Computed values

B5Ir3Mo2 (space group No. 44) / DFT (r2SCAN) / Vzz at the Mo nucleus: 5.14 ×10²¹ V/m² / quadrupole asymmetry parameter for molybdenum: 0.90 / magnitude of e²qQ/h at the Mo site: 2.74 MHz / highest ν_NQR(Mo): 0.735 MHz
AlRh4 (space group No. 87) / DFT (r2SCAN) / Vzz at the Rh nucleus: 2.95 ×10²¹ V/m² / quadrupole asymmetry parameter for rhodium: 0.86 / Vzz at the Al nucleus: 0.38 ×10²¹ V/m² / quadrupole asymmetry parameter for aluminum: 0.00 / magnitude of e²qQ/h at the Al site: 1.34 MHz / highest ν_NQR(Al): 0.401 MHz
F4KTi (space group No. 62) / r2SCAN+U / Vzz at the Ti nucleus: 3.33 ×10²¹ V/m² / quadrupole asymmetry parameter for titanium: 0.03 / magnitude of e²qQ/h at the Ti site: 19.9 MHz / highest ν_NQR(Ti): 4.26 MHz
C14H13IN2O3 (space group No. 2) / r2SCAN+rVV10 / Vzz at the I nucleus: 117 ×10²¹ V/m² / quadrupole asymmetry parameter for iodine: 0.15 / magnitude of e²qQ/h at the I site: 1950 MHz / highest ν_NQR(I): 582 MHz
C16H32CoN2O16P4 (space group No. 2) / r2SCAN+rVV10 / Vzz at the N nucleus: 2.58 ×10²¹ V/m² / quadrupole asymmetry parameter for nitrogen: 0.03 / magnitude of e²qQ/h at the N site: 1.27 MHz / highest ν_NQR(N): 0.963 MHz / Vzz at the Co nucleus: 10.2 ×10²¹ V/m² / quadrupole asymmetry parameter for cobalt: 0.51
Sr3LaFe2Ta2O12 (space group P1) / r2SCAN+U / Vzz at the La nucleus: -10.3 ×10²¹ V/m² / quadrupole asymmetry parameter for lanthanum: 0.73 / magnitude of e²qQ/h at the La site: 51.4 MHz / highest ν_NQR(La): 10.4 MHz
AcKPo2 (space group No. 166) / r2SCAN+rVV10 / Vzz at the Po nucleus: 0.74 ×10²¹ V/m² / quadrupole asymmetry parameter for polonium: 0.00
YPdGe2 (space group R-3m) / DFT (r2SCAN) / Vzz at the Y nucleus: 2.16 ×10²¹ V/m² / quadrupole asymmetry parameter for yttrium: 0.00 / Vzz at the Pd nucleus: 0.04 ×10²¹ V/m² / Vzz at the Ge nucleus: 3.80 ×10²¹ V/m² / quadrupole asymmetry parameter for germanium: 0.00 / magnitude of e²qQ/h at the Ge site: 18.0 MHz